{"compound": "fcc Rh Σ5(001) twist GB with O solute", "system": "substituting for Rh, 1.38 solute atoms per nm²", "method": "r2SCAN", "remark": "the solute changed the boundary's structure", "minimum O–Rh separation [angstrom]": 1.99, "Bader charge of the O solute [e]": -0.86, "additional expansion perpendicular to the boundary plane vs. the clean boundary [angstrom]": -0.03}